Q: What does HSE06 on r2SCAN geometries give for a Ga atom (bonded to 4 O; 3.49 Å from the defect) at interstitial H (charge -1; as a hydroxyl; nearest metals In at 2.5 Å, Zn at 2.6 Å, In at 2.6 Å, Ga at 2.8 Å and Zn at 2.8 Å) in melt-quenched amorphous InGaZnO₄ (quench rate 3 K/ps) (remark: such values missed their lab check; a learned potential made the glass; it may ionize in a larger cell; metals trap two of the electrons, and in HSE06 such forms are almost never as stable as charge +1)?
A: The nuclear quadrupole coupling constant C_Q of ⁷¹Ga is 15.2 MHz.